Calculated properties

amorphous In-Ga-Zn oxide (In:Ga:Zn = 1:2:1), O atom (bonded to 1 In, 1 Ga and 1 Zn; to 1 In and 2 Ga without the defect; 3.28 Å from the defect) at interstitial H (charge -1; as a hydroxyl; nearest metals Ga at 2.4 Å, Ga at 2.5 Å, In at 3.1 Å, Ga at 3.3 Å and Ga at 3.3 Å) by HSE06 on r2SCAN geometries (remark: such values missed their lab check; a learned potential made the glass; metals trap two of the electrons, and in HSE06 such forms are almost never as stable as charge +1; includes a lasting rearrangement of the glass) → oxygen-17 quadrupolar coupling C_Q 4.45 MHz
amorphous phase of In-Ga-Zn-O with 1:3:6 cation stoichiometry, O atom (bonded to 4 Zn at 1.96 to 1.99 Å), sample 6, generated by quenching, no defect introduced by DFT (r2SCAN) (remark: such values missed their lab check; a learned potential made the glass; the sign means little, as η is near 1) → oxygen-17 quadrupolar coupling C_Q -1.71 MHz, asymmetry ηQ of the quadrupole coupling tensor 1
amorphous Ga-Zn-O with Ga:Zn = 1:1, O atom (bonded to 2 Ga and 1 Zn at 1.83 to 1.93 Å), sample 5, generated by quenching, no defect introduced by DFT (r2SCAN) (remark: such values missed their lab check; a learned potential made the glass) → oxygen-17 quadrupolar coupling C_Q 5.52 MHz, asymmetry ηQ of the quadrupole coupling tensor 0.34
amorphous Ga-Zn-O with Ga:Zn = 1:5, O atom (bonded to 1 Ga and 2 Zn; 3.40 Å from the defect) at interstitial H (charge -1; as a hydroxyl; nearest metals Zn at 2.2 Å, Zn at 2.3 Å, Zn at 2.3 Å, Zn at 2.4 Å and Zn at 2.5 Å) by DFT (r2SCAN) (remark: such values missed their lab check; a learned potential made the glass; it may ionize in a larger cell; metals trap two of the electrons, and in HSE06 such forms are almost never as stable as charge +1) → oxygen-17 quadrupolar coupling C_Q 4.25 MHz, asymmetry ηQ of the quadrupole coupling tensor 0.49
amorphous phase of In-Ga-Zn-O with 3:2:1 cation stoichiometry, O atom (bonded to 2 In, 1 Ga and 1 Zn; 3.73 Å from the defect) at an O vacancy holding two H (charge 0; as two H on metals; the missing O was bonded to 2 In and 2 Ga; nearest metals Ga at 1.6 Å, Ga at 1.9 Å, In at 2.9 Å, In at 3.4 Å and In at 3.5 Å) by LAK on r2SCAN geometries (remark: such values missed their lab check; a learned potential made the glass; includes a lasting rearrangement of the glass) → oxygen-17 quadrupolar coupling C_Q -1.69 MHz
amorphous In-Ga-O with In:Ga = 3:1, O atom (of a hydroxyl; neighbours Ga at 2.24 Å (which has 6 O), In at 2.26 Å (5 O), In at 2.28 Å (6 O); H at 0.969 Å; 0.97 Å from the defect) at interstitial H (charge -1; as a hydroxyl; nearest metals Ga at 2.4 Å, In at 2.6 Å, In at 2.7 Å, In at 2.8 Å and In at 2.9 Å) by LAK on r2SCAN geometries (remark: such values missed their lab check; a learned potential made the glass; metals trap two of the electrons, and in HSE06 such forms are almost never as stable as charge +1; includes a lasting rearrangement of the glass) → oxygen-17 quadrupolar coupling C_Q -6.96 MHz, asymmetry ηQ of the quadrupole coupling tensor 0.28
amorphous Ga-Zn-O with Ga:Zn = 2:1, O atom (bonded to 3 Ga and 1 Zn; 3.43 Å from the defect) at an O vacancy holding two H (charge +2; as one H on metal and a hydroxyl; the missing O was bonded to 2 Ga and 1 Zn; nearest metals Ga at 1.8 Å, Ga at 1.9 Å, Zn at 3.2 Å, Ga at 3.4 Å and Ga at 3.5 Å) by HSE06 on r2SCAN geometries (remark: such values missed their lab check; a learned potential made the glass) → oxygen-17 quadrupolar coupling C_Q 2.98 MHz
amorphous Ga-Zn-O with Ga:Zn = 1:2, O atom (bonded to 2 Ga and 1 Zn; 3.05 Å from the defect) at an O vacancy holding one H (charge +1; as H on metal; the missing O was bonded to 1 Ga and 2 Zn; nearest metals Ga at 1.7 Å, Zn at 1.9 Å, Zn at 3.3 Å, Zn at 3.3 Å and Ga at 3.3 Å) by LAK on r2SCAN geometries (remark: such values missed their lab check; a learned potential made the glass) → oxygen-17 quadrupolar coupling C_Q 5.06 MHz
amorphous phase of In-Ga-Zn-O with 5:1:6 cation stoichiometry, O atom (bonded to 1 In, 1 Ga and 1 Zn; to 1 In, 1 Ga and 2 Zn without the defect; 1.76 Å from the defect) at interstitial H (charge -1; as a hydroxyl; nearest metals Zn at 2.3 Å, Zn at 2.4 Å, Zn at 2.5 Å, In at 2.9 Å and Zn at 2.9 Å) by HSE06 on r2SCAN geometries (remark: such values missed their lab check; a learned potential made the glass; it may ionize in a larger cell; metals trap two of the electrons, and in HSE06 such forms are almost never as stable as charge +1; includes a lasting rearrangement of the glass) → oxygen-17 quadrupolar coupling C_Q 5.06 MHz
amorphous In-Zn-O with In:Zn = 2:1, O atom (bonded to 3 In at 2.04 to 2.17 Å), sample 4, generated by quenching, no defect introduced by DFT (r2SCAN) (remark: such values missed their lab check; a learned potential made the glass) → oxygen-17 quadrupolar coupling C_Q 4.09 MHz, asymmetry ηQ of the quadrupole coupling tensor 0.32
amorphous In-Ga oxide (In:Ga = 2:1), O atom (bonded to 3 In and 1 Ga; 3.21 Å from the defect) at interstitial H (charge +1; as a hydroxyl; nearest metals In at 2.5 Å, In at 2.6 Å, In at 2.8 Å, Ga at 2.8 Å and In at 3.1 Å) by HSE06 on r2SCAN geometries (remark: such values missed their lab check; a learned potential made the glass) → oxygen-17 quadrupolar coupling C_Q 2.04 MHz
amorphous phase of In-Ga-Zn-O with 1:4:1 cation stoichiometry, O atom (bonded to 3 Ga; 3.79 Å from the defect) at interstitial H (charge +1; as a hydroxyl; nearest metals Ga at 2.4 Å, Ga at 2.4 Å, Ga at 2.7 Å, In at 3.1 Å and Ga at 3.1 Å) by HSE06 on r2SCAN geometries (remark: such values missed their lab check; a learned potential made the glass) → oxygen-17 quadrupolar coupling C_Q 3.78 MHz